{"formula": "Hg3CdS2TeSe", "sg": "Amm2, #38", "xc": "PET-MAD-S 1.6 (machine-learned potential)", "bulk modulus [GPa]": 48}
{"formula": "In4AgCuAs2Te4", "sg": "C222, #21", "xc": "DFT-PBEsol", "remark": "doubtful: it relaxed to a cell whose proportions differ from the given one's by over 8%", "bulk modulus [GPa]": 50}
{"formula": "IrNbTaTi", "sg": "F-43m, #216", "xc": "SevenNet-0 (machine-learned potential)", "bulk modulus [GPa]": 238}
{"formula": "Mo3Sb", "sg": "Pm-3n", "xc": "DFT-PBEsol", "bulk modulus [GPa]": 238}
{"formula": "Cd6S5Se", "sg": "Cm, #8", "xc": "PET-OMat-S (machine-learned potential)", "bulk modulus [GPa]": 51}
{"formula": "Sn2SO3", "sg": "R-3m, #166", "xc": "DFT-PBEsol", "bulk modulus [GPa]": 78}
{"formula": "Sc4AsTe4", "sg": "I4/m, #87", "xc": "PET-OMAD-S (machine-learned potential)", "bulk modulus [GPa]": 55}
{"formula": "GaIn5AsPSb4", "sg": "Cm, #8", "xc": "PET-MAD-S 1.6 (machine-learned potential)", "bulk modulus [GPa]": 48}
{"formula": "Cu4Ni4Pt", "sg": "I4/mmm, #139", "xc": "DFT-PBEsol", "bulk modulus [GPa]": 209}
{"formula": "Al4GaInP2Sb4", "sg": "Cm, #8", "xc": "PET-OMat-S+D3(BJ) (machine-learned potential)", "bulk modulus [GPa]": 59}
{"formula": "In2Cu2Se3S", "sg": "C2, #5", "xc": "DFT-PBEsol", "bulk modulus [GPa]": 66}
{"formula": "Al6PtLa2Si4", "sg": "R-3m, #166", "xc": "PET-OMat-S (machine-learned potential)", "bulk modulus [GPa]": 82}
{"formula": "AuAg5La2Ca", "sg": "Amm2, #38", "xc": "DFT-PBEsol", "bulk modulus [GPa]": 58}
{"formula": "Ni3Co2", "sg": "R-3m, #166", "xc": "PET-OMat-S (machine-learned potential)", "bulk modulus [GPa]": 193}
{"formula": "IrCr5", "sg": "P4/mmm, #123", "xc": "DFT-PBEsol", "bulk modulus [GPa]": 277}
{"formula": "Fe12Ga2SiGe", "sg": "I4/mmm", "xc": "MACE-MPA-0 (machine-learned potential)", "bulk modulus [GPa]": 182}
{"formula": "CdZn3S2Te2", "sg": "P3m1", "xc": "PET-MAD-S 1.6 (machine-learned potential)", "bulk modulus [GPa]": 55}
{"formula": "B2Al3N5", "sg": "Imm2, #44", "xc": "DFT (r2SCAN)", "bulk modulus [GPa]": 259}
{"formula": "Zn3TeSe2", "sg": "I212121", "xc": "Stillinger-Weber (force field)", "bulk modulus [GPa]": 86}
{"formula": "Ag3Pt", "sg": "R-3m, #166", "xc": "DFT-PBEsol", "bulk modulus [GPa]": 156}
{"formula": "Li3AlGa2O6", "sg": "C2/m", "xc": "DFT-PBEsol", "bulk modulus [GPa]": 138}
{"formula": "Au3Mg5", "sg": "I4/mcm, #140", "xc": "PET-OMat-S (machine-learned potential)", "bulk modulus [GPa]": 66}
{"formula": "VTaCuO6", "sg": "P1, #1", "xc": "PET-OMat-S (machine-learned potential)", "remark": "not the ground state", "bulk modulus [GPa]": 105}
{"formula": "Ga2HgZn3V2", "sg": "Fmmm, #69", "xc": "DFT (r2SCAN)", "bulk modulus [GPa]": 129}
{"formula": "Ga3AgAu4Ca2", "sg": "P-4m2, #115", "xc": "PET-OMAD-S (machine-learned potential)", "bulk modulus [GPa]": 81}
{"formula": "YCaS2", "sg": "P4/mmm, #123", "xc": "PET-OMat-S (machine-learned potential)", "bulk modulus [GPa]": 75}
{"formula": "Mo6Ag", "sg": "Fmmm", "xc": "EAM (force field)", "bulk modulus [GPa]": 213}
{"formula": "GaSc5N6", "sg": "C2/m, #12", "xc": "MACE-MPA-0 (machine-learned potential)", "bulk modulus [GPa]": 197}
{"formula": "HfAlC2", "sg": "P4/mmm", "xc": "PET-OMat-S (machine-learned potential)", "bulk modulus [GPa]": 199}
{"formula": "YbCs2BrCl3", "sg": "Immm, #71", "xc": "DFT-PBEsol", "bulk modulus [GPa]": 20}
{"formula": "Mo2Ti3C5", "sg": "C2/m, #12", "xc": "PET-OMAD-S (machine-learned potential)", "bulk modulus [GPa]": 270}
{"formula": "Zn2Cd8SeS7Te2", "sg": "C2, #5", "xc": "SevenNet-0 (machine-learned potential)", "bulk modulus [GPa]": 48}